DFT results

clean silicon (001) 2×1 surface with one carbon atom just beneath the site, reaction SiH3CH3(g) → SiH2CH3* + H* (dissociative adsorption) at the two atoms of one dimer (bare Si and bare Si), A = 2.36 nm² per surface cell
functional: r2SCAN+rVV10
ΔE_ZPE of the intrinsic activation barrier (adsorbed state → TS): 0.01 eV
zero-point energy correction to the transition-state energy relative to the separated reactants: 0.01 eV
ZPE(adsorbed state before reaction) − ZPE(separated reactants): 0.01 eV
zero-point vibrational contribution to the energy of reaction, with the separated reactants as the zero of energy and the product as the final state: 0.06 eV

otherwise H-covered Si(001)-(2×1) with SB steps (nonrebonded), reaction BH3(g) → BH2* + H* (dissociative adsorption) at two neighbouring atoms of a step's edge (bare Si and bare Si), A = 4.73 nm² per surface cell
functional: r2SCAN+rVV10
remark: the saddle may be that of another motion
ΔE_ZPE of the intrinsic activation barrier (adsorbed state → TS): -0.01 eV
zero-point energy correction to the transition-state energy relative to the separated reactants: 0.05 eV